## oxygen interstitial near the heterointerface of an amorphous Al₂O₃ film on amorphous InGa₃Zn₂O₈, 1.6 Å inside a-InGa₃Zn₂O₈ from interface 2, coordinated by 1 O (q = +2) or by 2 Ga and 1 Zn (q = -2)
r2SCAN results
remark: one site in one model; a metastable level in HSE06; the glass itself may hold the carrier; includes a wider rearrangement of the stack; the same calculation in HSE06 missed its lab check
ε(0/-1) − E_VBM, a-InGa₃Zn₂O₈: 1.17 eV
ε(-1/-2) − E_VBM, a-InGa₃Zn₂O₈: 0.53 eV